[PET-MAD-S 1.6 (machine-learned potential)] Sn3PbSeS3 in No. 123: V/N = 26.0 A^3/atom
[Tersoff (force field)] ordered Si0.375Ge0.625 in No. 1: enthalpy of mixing ΔH_mix with respect to pure Ia-3 silicon and Ia-3 germanium = 8.175 meV/atom
[PBE+D3+U] ZnSiN2 in No. 156, point defect Ag(Zn), with 25% silver (remark: doubtful): total magnetic moment per cell = 0.999 Bohr magnetons, maximum spin magnetic moment on a single atom = 0.184 Bohr magnetons
[HSE06@PBE] skippenite (Bi2Se2Te), sheet, 3 monolayers: valence band maximum below the vacuum level = 5.69 eV